First-principles data

WVN [R3m]
functional: PBEsol
elastic Debye temperature: 426.0 K